CsSrCO3F in P-6m2 by SevenNet-0 (machine-learned potential) => ΔEf -2.5 eV atom⁻¹
SnAgAu2 in Pm by PBEsol => avg. NN distance at the Ag site (7 neighbors) 2.877 Å
RbN3 in P4/mmm by HSE06@PBE => computed energy gap 5.0 eV
InAg5 in C2/m by HSE06 => computed energy gap 0.0 eV